Computed values

formula; system; method; mean bond length from Co to the ligand's O on N [Å]; mean bond length from Co to water [Å]; number of hydrogen bonds donated to the outer waters; number of hydrogen bonds accepted from the outer waters
[Co(NH2OH)(H2O)5]2+ (solvent: water); "octahedral, quartet, ligand bound by 1 O on N, protonated at amine N; ligand, in any protonation state: hydroxylamine"; B3LYP-D4/C-PCM with 12 explicit outer waters; 2.103; 2.148; 11; 5